| Compound | Case | Theory | Remark | Result |
|---|---|---|---|---|
| bare Ru(10-10) | ordered monolayer of the carboxylic acid C5H10O2 (R-COOH → RCOO* + ½ H2, R = butyl), 3.49 molecules per nm², 2 per cell | rev-vdW-DF2 | this kind of calculation missed its lab check; such changes were mostly too negative | coating-induced work function change -1.28 eV |
| Ge(111), with one H on each top Ge atom | ordered monolayer of the alkyne C14H26 (Ge-H* + R-C≡CH → Ge-CH=CHR*, R = dodecyl), 3.61 molecules per nm², 1 per cell | r²SCAN+rVV10 on rev-vdW-DF2 geometries | this kind of calculation missed its lab check; such changes were mostly too negative | coating-induced vacuum level shift without band bending -0.87 eV |
| unmodified platinum (111) | ordered monolayer of the amine C8H19N (R-NH2 → RNH2*, R = octyl), 3.75 molecules/nm², 1 per cell | r²SCAN+rVV10 on rev-vdW-DF2 geometries | this kind of calculation missed its lab check; such changes were mostly too negative | coating-induced work function change -3.21 eV |
| unmodified cobalt (0001) | ordered monolayer of the sulfonic acid C6H6O3S (R-SO3H → RSO3* + ½ H2, R = phenyl), 4.76 molecules/nm², 2 per cell | BEEF-vdW on rev-vdW-DF2 geometries | this kind of calculation missed its lab check; such changes were mostly too negative | coating-induced work function change -2.54 eV |
| clean wz-ZnO(101̄0) surface | ordered monolayer of the phosphonic acid C12H27O3P (R-PO(OH)2 → RPO3H* + H*, R = dodecyl, H* on a surface anion), 2.98 molecules/nm², 1 per cell | r²SCAN+rVV10 on rev-vdW-DF2 geometries | this kind of calculation missed its lab check; such changes were mostly too negative | coating-induced vacuum level shift without band bending -0.53 eV |
| unmodified iridium (111) | ordered monolayer of the carboxylic acid C11H5F17O2 (R-COOH → RCOO* + ½ H2, R = 1H,1H,2H,2H-perfluorodecyl), 2.24 molecules/nm², 1 per cell | r²SCAN+rVV10 on rev-vdW-DF2 geometries | this kind of calculation missed its lab check; such changes were mostly too negative | coating-induced work function change -1.04 eV |
| bare tetragonal W2N(001), of the β-Mo2N type | ordered monolayer of the phosphonic acid C8H19O3P (R-PO(OH)2 → RPO3H* + ½ H2, R = octyl), 3.64 molecules per nm², 2 per cell | BEEF-vdW on rev-vdW-DF2 geometries | this kind of calculation missed its lab check; such changes were mostly too negative | coating-induced work function change -1.91 eV |
| bare Ni(111) | ordered monolayer of the amine C12H27N (R-NH2 → RNH2*, R = dodecyl), 4.81 molecules per nm², 1 per cell | rev-vdW-DF2 | this kind of calculation missed its lab check; such changes were mostly too negative | coating-induced work function change -3.15 eV |